DFT results

| Formula | System | Theory | Remark | Result |
|---|---|---|---|---|
| aqueous cleavage of the Si-O bond of Si(CH3)2-O in the ring Si(CH3)2O(SiH2O)2 (a cluster model of a low-k organosilicate) by water (helped by H3PO4) | 3 additional explicit water molecules, 1 M etchant, direct pathway without adduct formation | LC-ωPBE-D3(BJ)/SMD//B3LYP-D4 | this method missed its lab check | largest free energy barrier at 25 °C measured from the reactants or any preceding minimum 90.1 kJ mol⁻¹; base-10 logarithm of the per-bond Eyring rate in s⁻¹ at 25 °C and an etchant concentration of 1 mol L⁻¹ -3.0 |
| aqueous cleavage of the Ge-S bond of Ge(OH)3-SGeH3 (a cluster model of sulfur-passivated germanium) by HF | associative attack at 1 molar etchant, with 3 more water molecules included explicitly | ωB97M-V/C-PCM//B3LYP-D4 | this method missed its lab check; a lower path may exist | largest free energy barrier at 25 °C measured from the reactants or any preceding minimum 72.1 kJ mol⁻¹; base-10 logarithm of the per-bond Eyring rate in s⁻¹ at 25 °C and an etchant concentration of 1 mol L⁻¹ 0.2 |
| aqueous Si–Si bond cleavage in Si(SiH₃)(OH)₂-SiH₃ (a cluster model of silicon) by H2O with the assistance of NH₃ | associative attack at 1 molar etchant, with 3 more water molecules included explicitly | LC-ωPBE-D3(BJ)/SMD//B3LYP-D4 | this method missed its lab check | largest free energy barrier at 25 °C measured from the reactants or any preceding minimum 52.5 kJ mol⁻¹; base-10 logarithm of the per-bond Eyring rate in s⁻¹ at 25 °C and an etchant concentration of 1 mol L⁻¹ 3.6 |
| the aqueous cleavage of the Si-B bond of Si(OH)3-BH3⁻ (a cluster model of boron-doped silicon) by water | 3 further explicit waters, in pure water, direct path with no adduct | ωB97M-V/SMD//B3LYP-D4 | this method missed its lab check | largest free energy barrier at 25 °C measured from the reactants or any preceding minimum 145.5 kJ mol⁻¹; log₁₀(k_TST/s⁻¹) per bond (pure H₂O, 25 °C) -12.7 |